When monoclinic In6Hf3Zr6N13 in P2/m is calculated with DFT-PBEsol, the net spin moment is 0.0 μ_B/atom.

We ran hybrid DFT (HSE06) on hexagonal Ge2MoN4 in P-6m2 (carriers: electrons) (remark: or more) and found that its HSE06 electron effective mass along the heaviest direction is 50 mₑ.

When rhombohedral Ti3W2N6 in R-3m is calculated with DFT (r2SCAN), the shear modulus μ is 53 GPa and the Young's modulus is 139 GPa.

We ran DFT (r2SCAN) on monoclinic Fe2Ni3 in C2/m and found that its net spin moment is 1.6 μ_B/atom. Measurements on Fe0.4Ni0.6 (alloy, Fm-3m) find a saturation moment per atom of 1.45 μB.

We ran hybrid DFT (HSE06) on orthorhombic Y4N2Te3 in Pnna and found that its computed energy gap is 2.2 eV.

When monoclinic Pd3Au7 in Cm is calculated with DFT (r2SCAN), the cell volume per atom is 17 Å3/atom.

When monoclinic Ti2V4O13 in C2/m is calculated with DFT (r2SCAN) (remark: the magnetic order is undecided), the net spin moment is 0.1 μ_B/atom.

We ran r²SCAN+U on rhombohedral Mn3Si2O(PO4)6 in R-3 and found that its formation enthalpy is -2.4 eV/atom.